Calculated properties

RPBE//r²SCAN+rVV10 gives a neutral C atom on Ge's site in Cl-covered Ge(001)-2×1 (1.28 nm² cell) (remark: r2SCAN+rVV10 missed its lab check) a ΔE(9→top), negative when favorable of 0.14 eV, a ΔE(9→2), negative when favorable of -0.42 eV, a layer-9-to-layer-3 segregation energy, inter-row position, negative values favour segregation of 0.31 eV, a segregation energy from the ninth to the third atomic layer (under a dimer row), negative if favourable of -0.34 eV, a segregation energy from layer 9 to layer 4 (between dimer rows), negative if favorable of 0.23 eV and a fourth-layer segregation energy under a dimer row, referenced to the ninth layer, negative if favourable of -0.29 eV.
ωB97M-V//ωB97X-D3(BJ) gives gaseous CF2ClCF2Cl (name: 1,2-dichlorotetrafluoroethane) a Cl(3p) character of the hole left by vertical ionisation of 86 %, a F(2p) character of the hole left by vertical ionisation of 6 %, a C(2p) character of the hole left by vertical ionisation of 5 % and a root-mean-square (RMS) radius of the orbital from which the electron is removed in vertical ionization of 2.3 angstrom.
TASK predicts that an As dangling bond (backed by one As, one Ga and one In) with S in place of the As near the interface of Al2O3 on As-terminated In0.5Ga0.5As(001) (0.9 Å into the In0.5Ga0.5As from interface 1, the upper As-terminated (001) face of In0.5Ga0.5As against Al2O3) (remark: one site in one model; includes a wider rearrangement of the stack; the same calculation in HSE06 missed its lab check) has an E_t − E_v (0/-2), In0.5Ga0.5As of 0.14 eV.
r²SCAN predicts that an H atom (of a hydroxyl; nearest O at 0.997 and 1.60 Å; its O has Zn at 1.88 Å (which has 4 O), In at 2.20 Å (6 O)) at an O vacancy holding two H (charge +2; as one H on metal and a hydroxyl; the missing O was bonded to 1 In, 1 Ga and 2 Zn; nearest metals Ga at 1.9 Å, Zn at 2.1 Å, Zn at 2.5 Å, In at 2.6 Å and Ga at 3.5 Å) in amorphous InGaZnO4 (cooled at 3 K/ps) (remark: such values missed their lab check, which had only other elements; a learned potential made the glass; includes a lasting rearrangement of the glass) has a ²H NMR quadrupolar coupling parameter C_Q of 0.196 MHz and an EFG asymmetry parameter η of 0.04.
LAK gives intermetallic NbNi3 (space group Pmmn, no. 59) (r2SCAN structure, axes a < c < b) a ballistic conductance per unit area across the (111) plane of 0.542 ×10¹⁵ S/m².
transition-state theory on rev-vdW-DF2//r²SCAN+rVV10 predicts that the reaction [C5H7O2]* + Ru(EtCp)2 → EtCp* + [C5H7O2]Ru(EtCp)* (Ru(EtCp)2 = bis(ethylcyclopentadienyl)ruthenium) at a full inhibitor layer of acetylacetone (enol) (bound by Hacac → C5H7O2* + ½ H2; 3.3 per nm²) on bare Mo(110) (1.54 nm² cell, gas at 10 Pa) (remark: not checked against measurements; from a constrained structure, not a true saddle; with estimated vibrations) has a base-10 logarithm of the unimolecular rate constant from the adsorbed state in s⁻¹ at 250 °C of -37.9.
harmonic transition-state theory on RPBE//rev-vdW-DF2 predicts that the reaction chain-C6* → 2 CCC* on Si-terminated tetragonal WSi2(112) (chain-C6: a chain of bare carbon atoms) has a log10(k_f/s⁻¹) at 200 °C of -12.4, a log10(k_f/s⁻¹) at 300 °C of -7.8 and a log10(k_f/s⁻¹) at 400 °C of -4.6.
PBE0-D3(BJ)//ωB97X-D3(BJ) predicts that the entrance-channel complex of the gas-phase MoCl4 + SiH(CH3)3 → MoHCl3 + SiCl(CH3)3 exchange reaction (triplet) (remark: not checked against measurements) has an enthalpy relative to the separated reactants at 298 K of -45.1 kJ mol⁻¹.
RPBE//rev-vdW-DF2 predicts that the reaction AlH3(N(CH3)3)* → AlH3* + N(CH3)3* on Al/Ni-terminated NiAl(110) precovered with 4.3 CO per nm² (0.94 nm² cell) has an E_a from the adsorbed reactant of 0.73 eV and an energy of the activated complex relative to the reactant in the gas phase of -0.11 eV.
harmonic transition-state theory on r²SCAN+rVV10//rev-vdW-DF2 gives the elementary step CH2CHC* + O* → CHCHC* + OH* on Ir(111) (remark: the same calculation in rev-vdW-DF2 missed its lab check on barriers) a log10 of the forward rate constant in site⁻¹ s⁻¹ at 200 °C and unit coverages of -1.2, a log10 of the forward rate constant in site⁻¹ s⁻¹ at 300 °C and unit coverages of 1.3, a log10 of the forward rate constant in site⁻¹ s⁻¹ at 400 °C and unit coverages of 3.1 and a log10 of the backward rate constant in site⁻¹ s⁻¹ at 300 °C and unit coverages of 3.5.
B3LYP-D4/C-PCM with 12 explicit outer waters predicts that the [VO(OH)(H2O)4]²⁺ complex in water (octahedral, singlet) has a V–oxo bond length (avg.) of 1.574 angstrom, an average V–OH bond length of 1.736 angstrom, an average V–O distance to the coordinated water molecules of 2.072 angstrom, an average number of solute–outer water hydrogen bonds with the solute as donor of 9 and an average hydrogen-bond number ⟨N_HB⟩ (donor: outer waters, acceptor: solute) of 0.7.
r²SCAN-D4//ωB97X-D3(BJ) predicts that the gas-phase electron-impact dissociative ionization SiF3(OCH2CF3) + e⁻ → SiF2(OCH2CF3)⁺ (rearranged) + F + 2e⁻ (remark: not checked against measurements) has a thermochemical reaction threshold ΔE(0 K) of 13.42 eV.
B3LYP-D4/C-PCM gives the second transition state in the aqueous cleavage of the Si-F bond of Si(SiH3)3-F (a cluster model of silicon after a halogen's etch) by OH⁻ (no further explicit waters, etchant at 1 mol/L, associative path; at this point: Si-F breaks) a Si–F_LG distance (LG: leaving group) of 2.357 angstrom and an imaginary-mode frequency ν_i (magnitude) of 125 cm⁻¹.
ωB97M-V//ωB97X-D3(BJ) predicts that the loss of F⁻ from IrOF on gas-phase electron attachment to leave neutral IrO (remark: not checked against measurements; unsure, as CCSD(T) disagrees; a ground state's spin is unsure) has a thermochemical reaction threshold ΔE(0 K) of 1.80 eV.
transition-state theory on rev-vdW-DF2//r²SCAN+rVV10 predicts that the reaction O-[C6H15Si]* + MoO2Cl2 → O-MoOCl2(O[C6H15Si])* at a full inhibitor layer of butyl(dimethylamino)dimethylsilane (bound by SiMe2(nBu)(NMe2) + H* → SiC6H15* + C2H7N; 2.7 per nm²), less one molecule per cell, on a-Al2O3 slab with 7.2 surface OH per nm² (1.11 nm² cell, gas at 10 Pa) (remark: not checked against measurements; an unconfirmed saddle; one patch of a glass that a learned potential made; the reference layer relaxed to a lower form; the slab has a lower form; with estimated vibrations) has a base-10 logarithm of the unimolecular rate constant from the adsorbed state in s⁻¹ at 400 °C of 4.4.
r²SCAN gives Hf2CuGe4 (space group Cmcm) (r2SCAN structure, axes c < a < b) a mean Fermi velocity v_F of 6.33 ×10⁵ m/s.
binary-encounter-Bethe (BEB) theory on Hartree-Fock orbitals with an ωB97M-V threshold gives gaseous GeN (name: germanium mononitride) (remark: not checked against measurements) a ⟨σ_ion v⟩ for Maxwellian electrons at kT_e = 2 eV of 2.1e-16 m³/s, a ⟨σ_ion v⟩ for Maxwellian electrons at kT_e = 3 eV of 1.5e-15 m³/s, a ⟨σ_ion v⟩ for Maxwellian electrons at kT_e = 5 eV of 8.8e-15 m³/s and a ⟨σ_ion v⟩ for Maxwellian electrons at kT_e = 10 eV of 4e-14 m³/s.
scalar-relativistic ωB97M-V predicts that an isolated pair of neutral Sb and W atoms (lowest electronic state found, head-on collision, by centre-of-mass energy) (remark: not checked against measurements) has an apsis of the collision at 300 eV of 0.993 angstrom, an apsis of the collision at 1000 eV of 0.744 angstrom and an apsis of the collision at 3000 eV of 0.549 angstrom.
transition-state theory on optB88-vdW//r²SCAN+rVV10 (no better than guessing on published processes) gives the initial uptake of MoO2Cl2 after the inhibitor (dimethylamino)trimethylsilane (100 Pa; a full layer wherever it stays) on bare Mo(110) versus 4H-SiC(0001), with one H on each top Si atom (precursor at 10 Pa) (remark: r2SCAN+rVV10 missed its lab check on sticking probabilities; first steps on ideal surfaces, not a film's selectivity; this approach missed its lab check on selectivity; uptake on Mo(110) may be too high) a log10 of the uptake rate on Mo(110) over that on H-terminated SiC (250 °C) of 12.9.
scalar-relativistic PBE0 gives the Br + Y system (two neutral atoms in free space) (lowest electronic state found, relative to the separate atoms) (remark: not checked against measurements) an E_int at R = 0.3 Å of 8661.0 eV, an E_int at R = 0.35 Å of 5835.8 eV, an E_int at R = 0.4 Å of 4040.5 eV, an E_int at R = 0.45 Å of 2917.0 eV, an E_int at R = 0.5 Å of 2168.9 eV and an E_int at R = 0.6 Å of 1158.1 eV.
transition-state theory on r²SCAN+rVV10 predicts that MoF6 adsorbed on a full inhibitor layer of 3-hexyne (bound by hexyne → C6H9* + ½ H2; 2.8 per nm²) on bare TiN(100) slab (1.78 nm² cell, gas at 10 Pa) (remark: not checked against measurements; its electronic state is in doubt; with estimated vibrations) has a log10 of the equilibrium fractional coverage by the intact molecule at 400 °C, ignoring reactions of 0.0.
ωB97M-V/SMD//B3LYP-D4 with no outer waters gives the triply charged cation [Cr(C3H4N2)(H2O)5]³⁺ in water (octahedral, quartet, ligand bound by 1 ring N, protonated at ring N; ligand, in any protonation state: pyrazole) a Cr IAO atomic charge of 1.59 e, an intrinsic atomic orbital charge on the pyrazole ligand of 0.31 e, a mean IAO fragment charge per aquo ligand of 0.22 e, a partial charge on the most positive H atom from intrinsic atomic orbital analysis of 0.458 e and an electron spin population at the chromium centre of 2.95.
HSE06 predicts that Cl on N's site in wurtzite AlN (space group P63mc) (in its lowest form at each charge) (remark: not checked against measurements) has a relaxation volume ΔV_rel of the 0 charge state of 12.7 Å3, a rate of change of formation energy with (001) in-plane biaxial tensile strain at charge 0 of -97 meV/% and a formation energy change per unit tensile strain under [100] uniaxial stress, defect charge 0 of -34 meV/%.
RPBE predicts that interstitial C at the asymmetric 86° grain boundary (8 -9 1 5)/(4 -3 -1 -15) in hcp Ru (site ranked 44 of 84 from the most stable by a learned potential, 0.97 solute atoms per nm²) (remark: not checked against measurements) has a segregation energy relative to the most stable bulk Ru site (negative = bound) of -0.58 eV.
ωB97M-V/SMD//B3LYP-D4 gives the second intermediate along the reaction coordinate for In–O cleavage by HF2⁻ in water (In2O3 modeled as an InF2(H2O)-OIn(OH)2(H2O) cluster) (3 further explicit waters, etchant at 1 mol/L, a path on which the metal first binds the new group; at this point: with the bond whole and a new group other than water on the metal) a WBI(In–O_leaving) of 0.34, an IAO partial charge of the central In of 1.63 e and an IAO charge q(O) of the leaving atom of -0.90 e.
B3LYP-D4/C-PCM predicts that the first intermediate in the aqueous cleavage of the Si-N bond of Si(OSiH3)(NH2)2-NHSiH3 (a cluster model of silicon oxynitride) by acid hydrolysis with H3O⁺ (3 further explicit waters, etchant at 1 mol/L, associative path; at this point: adduct) has a Si–N_LG distance (LG: leaving group) of 1.724 angstrom.
HSE06 predicts that substitutional N at the O site in an amorphous HfO2 stack between TiN(001) electrodes with 5.2 extra O/nm² (2.1 Å from the electrode's outer plane at interface 1, at a site bonded to 1 Hf + 1 Ti, 8.6×10¹³ per cm²) (remark: one site in one model) has a Bader charge transfer from defect to electrode, in electrons gained by the electrode of -0.10 and a charge state of the N atom by Bader charge partitioning of -1.44 e.
HSE06 on r²SCAN geometries gives hydrogen interstitial at the As-core 90-degree Shockley partial in gallium arsenide GaAs (space group F-43m, no. 216) (Burgers vector 1/6⟨112⟩, line along ⟨110⟩, glide plane (111), core structure: glide set, with the double-period reconstruction, one defect per 16.0 Å of line) (remark: not checked against measurements; includes the potential of a charged line, which depends on the cell) a Fermi level above the bulk VBM at which the defect at the core changes between charge states -1 and -3 of 0.97 eV.
RPBE//rev-vdW-DF2 predicts that decomposition of adsorbed Co(CH2CHCH2)(CO)2 to adsorbed Co(CH2CHCH2)(CO) and adsorbed CO on Co/Si-terminated CoSi(100) (remark: the barrier may be too low, as DFT didn't follow the whole path) has an E_a from the adsorbed reactant of 0.13 eV.
HSE06 (relaxed in HSE06) gives interstitial O in amorphous Ga-Zn oxide (Ga:Zn = 2:1) (at a site where it rests at charge 0 as a peroxide ion, with O bonded to Ga at 1.89 Å, Ga at 2.00 Å, Zn at 2.45 Å, and O bonded to Zn at 1.97 Å, Ga at 2.07 Å, Fermi level at the conduction band minimum, against ½O2) (remark: a learned potential made the glass; not checked against measurements, and a related check on crystals missed; one site in one model) a defect formation energy E^f[X^q] for q = 0 of 1.12 eV, a defect formation energy E^f[X^q] for q = -1 of 0.15 eV and a defect formation energy E^f[X^q] for q = -2 of -1.77 eV.
ωB97M-V//ωB97X-D3(BJ) predicts that gaseous MoO⁺ (quartet, cation of: molybdenum monoxide) (remark: a ground state's spin is unsure) has an E_elec(S = 1/2) − E_elec(S = 3/2) of -0.10 eV.
LC-ωPBE-D3(BJ)/SMD//B3LYP-D4 predicts that the formation of P(O)(OH)2(OGa(OH)2(H2O)) and AsH3 from H3PO4 and Ga(OH)2(AsH2)(H2O) in water (undissociated molecules at 1 mol/L in pure water, no explicit solvent) (remark: checked against only a few measurements) has a ΔG_rxn at 25 °C of -42.1 kJ mol⁻¹.